| Compound | System | Theory | Remark | ⟨l⟩ along the easiest endless path [Å] |
|---|---|---|---|---|
| an extra C atom in amorphous W2C | mean over cells | r²SCAN on a learned potential's geometries | an unconverged hop may be higher; exchange with the host's own atoms wasn't searched, and may be easier; a learned potential made the glass | 1.4 |